Calculated properties

Within r2SCAN with HSE06 band edges, a Mo-for-In substitution in ordered In0.125Al0.875N [Cm] (alloy with ordered site occupancies) is found to have a highest stable charge of 3 e and a lowest stable charge of -1 e. A substitutional Fe impurity in diamond (carbon) was studied in r2SCAN with HSE06 band edges (remark: this method missed its lab check), where its highest stable charge equals 1 e and its lowest stable charge equals -1 e. A substitutional Sb impurity in silicon-I was studied in r2SCAN with HSE06 band edges (remark: a further charge may be stable; this method missed its lab check), where its highest stable charge equals 1 e and its lowest stable charge equals 0.00 e. Within r2SCAN with HSE06 band edges, an Ir-for-Ge substitution in ordered Ge0.25Si0.75 [P-4m2] (alloy with ordered site occupancies) (remark: this method missed its lab check) is found to have a highest stable charge of 1 e. A Zn interstitial defect in zinc-blende cadmium sulphide was studied in HSE06 (remark: a further charge may be stable; a lower state may be missing; this method missed its lab check), where its highest stable charge equals 2 e and its lowest stable charge equals 0.00 e. A Mg interstitial defect in CdI2-type hafnium disulphide was studied in DD-RSH-CAM (remark: a further charge may be stable; a lower state may be missing; this method missed its lab check), where its highest stable charge equals 2 e and its lowest stable charge equals 0.00 e. Within DD-RSH-CAM, a Cl-for-O substitution in MgO (magnesia) [Fm-3m] (remark: a further charge may be stable; this method missed its lab check) is found to have a highest stable charge of 1 e and a lowest stable charge of 0.00 e. Within DD-RSH-CAM, interstitial P in cristobalite-like GeSe2 [I-42d] (remark: a lower state may be missing; a further charge may be stable; this method missed its lab check) is found to have a highest stable charge of 1 e.